Simulation summary

crystal; symmetry; observed; theory; ΔHf [eV per atom]
Zn₂CrNi₃O₈; R3̄m; -; PBE+U; -1.51
MgGeO₃; P4mm; MgGeO3 (phase not stated): formation enthalpy = -1208.3 kJ/mol (298 K); MACE-MPA-0+D3(BJ) (machine-learned potential); -2.09